Calculated properties

With r²SCAN+rVV10, we obtain for the reaction GeH3CH3(g) → GeH2CH3* + H* (dissociative adsorption; GeH2CH3 goes to the Ge rest atom and H to the Ge adatom) at an adatom and the nearest rest atom (bare Ge and bare Ge) on clean Ge(111) 2×2 surface with Ge adatoms (surface supercell of 1.66 nm²) a r(Ge-Ge), bond formed, in the product geometry of 2.43 Å and a d_H-Ge (new bond, final state) of 1.55 Å.

Calculations on the reaction Ge2H6(g) → GeH3* + GeH3* (dissociative adsorption; GeH3 goes to the Ge atom and GeH3 to the P atom) at the two atoms of one dimer (bare Ge and bare P) on otherwise hydrogen-terminated Ge(001) 2x1 surface (surface supercell of 2.56 nm²) with r²SCAN+rVV10 yield a r(Ge-Ge), bond formed, in the product geometry of 2.42 Å and a d_Ge-P (new bond, final state) of 2.31 Å.